First-principles data

- a-In–Ga–Zn–O with cation ratio In:Ga:Zn = 3:1:2, hydroxyl's O at interstitial H (charge +1): r2SCAN with half a core hole (remark: such values missed their lab check; a learned potential made the glass; some sites aren't minima in HSE06; some sites include a lasting rearrangement of the glass) onset energy E_onset of the O K absorption edge at 0.25 Mb (average of the 6 sites with a first coordination shell of 3 In, 1 eV broadening, calibrated against the measured ZnO peak) 533.10 eV, mean O K-edge centroid energy for 29 sites (528–548 eV window, 1 eV broadening, calibrated against the experimental ZnO peak) 539.98 eV, centroid energy Ec of the O K-edge X-ray absorption spectrum (integration window 528–548 eV, 1 eV broadening, measured ZnO peak as energy calibrant, smallest value for 29 sites) 539.21 eV, highest of 29 site-resolved oxygen K-edge absorption centroids (taken from 528 to 548 eV, spectra broadened by 1 eV and calibrated to the experimental ZnO peak) 540.86 eV, site-to-site variation (1σ) in the O K-edge XAS centroid energy across 29 sites 0.32 eV, spectral center of mass of the oxygen K-edge XAS within 528–548 eV, after 1 eV broadening and alignment to the measured ZnO peak, mean over the 3 oxygen sites 2-fold coordinated by indium 539.87 eV
- Al(CH3)3Cl* dissociation into Al(CH3)3* and Cl* on Al-terminated Al3Ta(110) with 8.6 preadsorbed C atoms per nm², supercell area of 1.4 nm²: optB88-vdW//rev-vdW-DF2 (remark: the same calculation in rev-vdW-DF2 missed its lab check on clean surfaces' barriers; the surface itself rearranges; the layer rearranges into a lower form than its reference; the layer has a lower arrangement that the search missed; counts from the reactant's rearranged layer; may include a further rebuilding of the surface) activation barrier relative to the adsorbed reactant 0.40 eV
- reaction SiH2I2* → SiH2I* + I* on Si-terminated tetragonal WSi2(112) precovered with 9.6 CO per nm², supercell area of 1.24 nm²: r2SCAN+rVV10//rev-vdW-DF2 (remark: the same calculation in rev-vdW-DF2 missed its lab check on clean surfaces' barriers; the layer has a lower arrangement that the search missed; the barrier may be too high, as the path starts above the reactants' lowest state; the surface itself rearranges; counts from the reactant's rearranged layer; the top may be too high, as its layer is in a higher form than the reactant's; the search may have missed a lower arrangement of the layer; may include a further rebuilding of the surface; the layer is metastable; only an estimate, as no saddle converged; it binds differently on the clean surface) coverage-induced shift of the transition-state energy from its clean-surface value, both relative to the gas phase 1.67 eV
- amorphous Si3N4 with 4.3 NH2 and 4.3 NH per nm², C atom (in a molecule with no bond to the surface; bonded to 3 H and Si; one of 2 alike) of intact adsorbed SiMe2(NMe2)2, coverage 0.86 per nm²: PBEsol ΔSCF on r2SCAN+rVV10 geometries (remark: its lab check passed, but had no case like this; one small patch, and a learned potential made the glass; the surface is metastable, as it has a lower form) C 1s BE (vs. E_vac of the adsorbate-free surface, one-point calibration to experiment) 289.02 eV
- hydroxylated α-cristobalite SiO2(101) (single silanols, 4.9 OH/nm²), gain peak (mostly the rock of CH3 bonded to N) in the infrared difference spectrum (after less before, reacting groups only, field normal to the surface, 20 cm-1 line width) of the step Hf-O-H* + Hf(NMe2)4 → Hf-O-Hf(NMe2)3* + HNMe2 (earlier: HfCl4 binds at O-H and loses Cl as HCl, then H2O replaces the grafted group's Cl with OH, releasing HCl (three times)), 1.6 nm² surface cell: r2SCAN+rVV10 (remark: not checked against measurements; the product may have lower forms) IR band strength gained per cell, quoted for a single line with the same peak height 35 km/mol
- isolated W adatom on 2 ML of pseudomorphic Ir on Rh(111): RPBE (remark: the same calculation in r2SCAN+rVV10 missed its lab check on metal adatoms; the added element's arrangement is assumed) adsorption energy referenced to the isolated gas-phase atom (negative if bound) -6.250 eV
- tetragonal HfSiO4 [I4_1/amd, no. 141], Si_Hf-F_O complex, charge +2, spin 1/2, about C1 symmetry, nucleus: O with 1 Si at 1.64 Å and 2 Hf at 2.15 to 2.23 Å, 2.55 Å from the atom with the most spin: r2SCAN on HSE06 geometries Voronoi atomic spin population ρ 0.110 electrons
- elementary step CH2C(C)CH2* + * → CH2CC* + CH2* on Al-terminated NiAl(100): harmonic transition-state theory on r2SCAN+rVV10//rev-vdW-DF2 (remark: the same calculation in rev-vdW-DF2 missed its lab check on barriers) lg(k_fwd/s⁻¹) at 200 °C -6.7, lg(k_fwd/s⁻¹) at 300 °C -3.1, lg(k_fwd/s⁻¹) at 400 °C -0.6, base-10 logarithm of the per-site reverse rate constant in s⁻¹ at 300 °C and unit coverages -2.8